Calculated properties

Q: What does r²SCAN on r²SCAN+rVV10 geometries give for a free-standing (-111) film of 6 cation layers cut from monoclinic (P21/c) ZrO2 (bare, doped with 1 La for Zr and 1 F for O per 44 Å² cell, dopants in the second cation layer) (remark: not checked against measurements)?
A: The solution energy of La taking up hexagonal La2O3 and HF and giving off monoclinic ZrO2 and H2O is -0.084 eV per La and the change in E_vac(dopant side) − E_vac(far side) due to doping is 0.50 eV.

Task: estimate the one-shot HSE06 on r²SCAN+rVV10 orbitals and geometries result for a T-phase (P42/nmc) Hf0.5Zr0.5O2 (101) film with 6 layers of metal ions and vacuum on both sides (indexed on a 3.6 × 3.6 × 5.2 Å cell, Hf and Zr in alternate planes, with 2 H2O taken up on each face, doped with 2 La for Hf and 1 O vacancy per 45 Å² cell, dopants in the middle layers) (remark: not checked against measurements; the doped film is only metastable).
Answer: La dopant formation energy with hexagonal La2O3 as source and monoclinic HfO2 as sink -0.170 eV per La